Computed values

| Crystal | Symmetry | System | Method | Density of states within about 0.2 eV of the Fermi level [states/eV per atom] | Drude plasma energy (mean over directions) [eV] | Drude plasma energy (in the basal plane) [eV] | Drude plasma energy (along c) [eV] | Resistivity times mean free path, ρλ (mean over directions) [10⁻¹⁶ Ω m²] | Resistivity times mean free path, ρλ (in the basal plane) [10⁻¹⁶ Ω m²] |
|---|---|---|---|---|---|---|---|---|---|
| InGeSbTe3 | P3m1, #156 | lattice fixed to that of InGeGaTe3 | r2SCAN | 0.165 | 2.205 | 2.300 | 2.000 | 72.89 | 65.59 |